Calculated properties

When P42/nmc tetragonal HfO2 containing 3.12% magnesium and 6.25% niobium on the metal sites (zero stress, one Hf29Nb2MgO64 special quasirandom structure (SQS)) is calculated with DFT-LDA (remark: the same calculation in r2SCAN+rVV10 missed its lab check; the cell is held, and may deform if free; functionals disagree widely), the mean static permittivity (at fixed strain) is 60.5, the lowest principal static permittivity (at fixed strain) is 18.9, the middle principal static permittivity (at fixed strain) is 74.3 and the highest principal static permittivity (at fixed strain) is 88.4.
We ran r2SCAN meta-GGA on polar orthorhombic (Pca21) Hf0.5Zr0.5O2 with Y on 6.25% of the cation sites and W on 3.12% of the cation sites (zero stress, one Zr15Hf14Y2WO64 special quasirandom structure (SQS)) and found that its mean static permittivity (at fixed strain) is 24.7, its static permittivity along the long axis a (at fixed strain) is 21.2, its static permittivity along b (at fixed strain) is 27.2 and its static permittivity along the polar axis c (at fixed strain) is 25.7.
When HfO2 in the tetragonal P42/nmc structure with Ag replacing 6.25% of the cations, charge-balanced by vacancies on 4.69% of the O sites (zero stress, one Hf30Ag2O61 special quasirandom structure (SQS)) is calculated with r2SCAN+rVV10 (remark: this method missed its lab check; the tetragonal cell is distorted, and is tetragonal only on average), the mean static permittivity (at fixed strain) is 26.8, the lowest principal static permittivity (at fixed strain) is 22.3, the middle principal static permittivity (at fixed strain) is 24.9 and the highest principal static permittivity (at fixed strain) is 33.1.
We ran DFT-LDA on Sn-doped polar orthorhombic ZrO2 (Pca2₁) with Sn on 6.25% of cation sites ((001) film, -2% epitaxial strain, one Zr30Sn2O64 SQS supercell) (remark: not checked against measurements) and found that its mean static permittivity (at fixed strain) is 22.8, its static permittivity normal to the film (at fixed strain) is 24.8, its mean optical permittivity is 5.48, its static permittivity along the long axis a (at fixed strain) is 19.6, its static permittivity along b (at fixed strain) is 23.9 and its static permittivity along the polar axis c (at fixed strain) is 24.8.
When monoclinic (P21/c) ZrO2 with Si on 3.12% of the cation sites and Ti on 3.12% of the cation sites (stress-free, one quasi-random Zr30SiTiO64 cell) is calculated with r2SCAN+rVV10, the mean static permittivity (at fixed strain) is 20.1, the lowest principal static permittivity (at fixed strain) is 16.4, the middle principal static permittivity (at fixed strain) is 20.6 and the highest principal static permittivity (at fixed strain) is 23.2.
We ran DFT-LDA on a (100) superlattice of anatase TiO2 and SnO2 (3 and 1 cation planes in turn, stress-free, space group Pmma, the ideal anatase cell's axes, single domain at 0 K and fixed strain) (remark: the same calculation in r2SCAN+rVV10 missed its lab check) and found that its mean static permittivity is 41.0, its static permittivity normal to the layers is 48.6, its static permittivity along a is 48.6, its static permittivity along b is 53.6 and its static permittivity along c is 20.9.